## ordered Sn₀.₅Ge₀.₅S in No. 11, isolated sheet, thickness 1 layer
DFT (LDA) results
directional harmonic mean hole mass ⟨1/m_h*⟩⁻¹: 0.438 m0

## HfZrBr7Cl in P1
rVV10 results
remark: doubtful
directional harmonic mean hole mass ⟨1/m_h*⟩⁻¹: 1.356 m0

## Na₄O₅Te in No. 2
DFT-PBE results
remark: doubtful
directional harmonic mean hole mass ⟨1/m_h*⟩⁻¹: 7.725 m0

## ordered Cs₀.₅K₀.₅F in No. 123
r2SCAN+D3(BJ) results
remark: doubtful
directional harmonic mean hole mass ⟨1/m_h*⟩⁻¹: 1.590 m0

## Cd3F2Br2Cl2 in Fmmm
PBE+D3 results
remark: doubtful
directional harmonic mean hole mass ⟨1/m_h*⟩⁻¹: 0.754 m0

## O₈Si₃Ti in No. 156
DFT (r2SCAN) results
directional harmonic mean hole mass ⟨1/m_h*⟩⁻¹: 1.483 m0

## Zn2Sc3GaO8 in R-3m
r2SCAN+D3(BJ) results
directional harmonic mean hole mass ⟨1/m_h*⟩⁻¹: 1.261 m0
arithmetic mean of the Voigt and Reuss shear moduli: 78.10 GPa
VRH-averaged elastic modulus E: 203.8 GPa
largest normal-mode wavenumber at the simulation cell's Brillouin-zone center: 660.8 cm⁻¹
ΔH_mix relative to ZnGa₂O₄ (Fd3̄m) and ZnSc₂O₄ (Fd3̄m): 25.14 meV/atom
ν_VRH: 0.305

## Lu₄O₃S₃ in No. 6
DFT-PBEsol results
remark: doubtful
directional harmonic mean hole mass ⟨1/m_h*⟩⁻¹: 0.922 m0

## BiLi₄S₈SbSc₂ in No. 2
DFT-PBEsol results
directional harmonic mean hole mass ⟨1/m_h*⟩⁻¹: 0.482 m0
ΔH_mix relative to Li₂ScBiS₄ (C2/m) and Li₂ScSbS₄ (C2/m): 0.660 meV/atom

## AlInGaAs3 in Cc
DFT (r2SCAN) results
directional harmonic mean hole mass ⟨1/m_h*⟩⁻¹: 0.158 m0
ΔH_mix relative to In₂GaAs₃ (Imm2) and Al₂GaAs₃ (Imm2): 1.857 meV/atom

## beta-GaS in P63/mmc, sheet, 3 layers
GLLB-SC results
directional harmonic mean hole mass ⟨1/m_h*⟩⁻¹: 4.635 m0

## ordered In₀.₅Ga₀.₅S₀.₅Se₀.₅ in No. 160
rSCAN results
directional harmonic mean hole mass ⟨1/m_h*⟩⁻¹: 0.283 m0